HSE run on YInSe2 in #166 finished: calculated minimum direct energy gap = 2.06 eV, calculated band gap in the presence of spin-orbit coupling = 1.15 eV
r2SCAN+U run on ZnWF6 in #148 finished: electron density-of-states effective mass = 19 m0, CB effective density of states at 300 K = 2.1e+21 cm⁻³, ΔE to next CB (same spin) = 1.50 eV, energy offset to the CBM of the other spin channel = 1.03 eV, hole mass = 8.7 m0, valence-band density-of-states effective mass = 15 m0